We ran r2SCAN with HSE06 band edges on interstitial Na in cubic Sc2O3 in Ia-3 (remark: a lower state may be missing; the carriers may be the host's own; such peaks were too low in GaN) and found that its vertical emission energy for radiative hole capture by the 0 state is 3.84 eV. When the second transition state in the aqueous cleavage of the Ga-P bond of GaCl2(H2O)-PH2 (a cluster model of GaP) by HCl (3 further explicit waters, etchant at 1 mol/L, its parts already together, a path on which the metal first binds the new group; at this point: Ga-Cl forms) is calculated with B3LYP-D4/C-PCM, the Ga–P(leaving group) distance is 2.405 Å, the imaginary-mode frequency ν_i (magnitude) is 45 cm^-1, the gallium–chlorine separation along the forming bond is 2.763 Å and the bond angle between the attacking and departing groups is 75 °.